r2SCAN with HSE06 band edges run on breyite (CaSiO3) in P-1, interstitial Si finished: transition level above valence band (+4/+2) = 2.88 eV, transition level below conduction band (+4/+2) = 3.72 eV, transition level above valence band (+2/0) = 4.58 eV, transition level below conduction band (+2/0) = 2.02 eV, transition level above valence band (0/-1) = 4.75 eV, transition level below conduction band (0/-1) = 1.84 eV
DD-RSH-CAM run on Al3O3N in R-3m, #166, Al_N finished: transition level above valence band (+4/+2) = 4.23 eV, transition level below conduction band (+4/+2) = 3.08 eV, transition level above valence band (+2/+1) = 5.04 eV, transition level below conduction band (+2/+1) = 2.27 eV, transition level above valence band (+1/0) = 5.35 eV, transition level below conduction band (+1/0) = 1.96 eV
HSE06 run on MgSiP2 in Pna2_1, #33, H_i finished: transition level above valence band (+1/-1) = 1.61 eV, transition level below conduction band (+1/-1) = 0.94 eV
r²SCAN run on zinc-blende ZnSe in F-43m, Li on Zn's site next to Li on Zn's site finished: transition level above valence band (0/-2) = 0.09 eV
r²SCAN run on GaN, (F_N–Sn_Ga) defect complex finished: transition level above valence band (+3/+1) = 0.68 eV
r2SCAN with HSE06 band edges run on ZnGa2O4 in Imma, #74, V_Ga, reduced coordinates (0, 0.25, 0.63), position 4e finished: transition level above valence band (-2/-3) = 1.95 eV, transition level below conduction band (-2/-3) = 1.41 eV
PBE0 run on AlN, Zr_Al finished: transition level above valence band (+1/0) = 4.97 eV, transition level above valence band (0/-1) = 5.64 eV
r2SCAN with HSE06 band edges run on Sr2SnO4 in Cmce, #64, V_O, at (0, 0.16, 0.05), Wyckoff 8f (remark: further charges may be stable) finished: transition level above valence band (+2/0) = 3.02 eV, transition level below conduction band (+2/0) = 1.58 eV
HSE06 run on AuOF in R-3, #148, Cl_F finished: transition level above valence band (+1/0) = 0.09 eV, transition level below conduction band (+1/0) = 3.13 eV
HSE06 run on Mo2SeS3 in P3m1, S vacancy, site 1b at 1/3 2/3 0.88 finished: transition level above valence band (0/-1) = 0.75 eV, transition level below conduction band (0/-1) = 0.42 eV
HSE06 run on AgMg2InS4 in I-42m, #121, Ag_Mg finished: transition level above valence band (+1/0) = 0.00 eV, transition level below conduction band (+1/0) = 2.81 eV, transition level above valence band (0/-1) = 0.83 eV, transition level below conduction band (0/-1) = 1.99 eV
DD-RSH-CAM run on RbYO2 in R-3m, #166, Rb_i (remark: further charges may be stable) finished: transition level above valence band (+1/0) = 6.39 eV, transition level below conduction band (+1/0) = 0.42 eV